Computed values

crystal, space group, functional, net magnetic moment μ [μ_B/atom]
ThRhH5, P-6m2, r²SCAN, 0.0
tetragonal B₂Fe₂Mg, I4/mmm, r²SCAN, 0.0
monoclinic LiMg₂N₄Tc, Pc, r²SCAN, 0.0
tetragonal In₂MgSe₄, I4̄, r²SCAN, 0.0
monoclinic CsHfIO₆, P2/c, r²SCAN+rVV10, 0.0
rhombohedral FO₃TeTl₃, R3m, r²SCAN, 0.0
tetragonal BaCsF₆La, I4mm, r²SCAN, 0.0
orthorhombic BBeNb₂P, Pmm2, r²SCAN, 0.0
hexagonal CuSe, P6̄m2, r²SCAN+rVV10, 0.0
monoclinic CaO₄Ti₂, C2/m, r²SCAN+rVV10, 0.0
trigonal Ag₂LiP₂Y, P3̄m1, r²SCAN+rVV10, 0.0
hexagonal CuNaTe, P6̄m2, r²SCAN+rVV10, 0.0
LiAlF4, C2/c, r²SCAN, 0.0
tetragonal Pt₂TlY₂, P4/mbm, r²SCAN, 0.0
rhombohedral ISiY₂, R3̄m, r²SCAN, 0.0
rhombohedral Ge₃Ir₂Te₃, R3̄, r²SCAN+rVV10, 0.0
cubic BiPtTh, F4̄3m, GGA-PBE, 0.0
orthorhombic ordered K₂Mg₀.₅Zn₀.₅O₂, I222, HSE, 0.0
Zr3Ru3As2Te, P-62m, r²SCAN, 0.0
SrHg3Pb, I4mm, r²SCAN, 0.0
hexagonal AgLa₂O₆Pa, P6₃/mmc, r²SCAN, 0.0
L12 Co₃Ta, -, r²SCAN, 0.5
rhombohedral As₂Au₃K₂Rb, R3̄m, r²SCAN+rVV10, 0.0
Rb2PtSe2, Immm, r²SCAN+rVV10, 0.0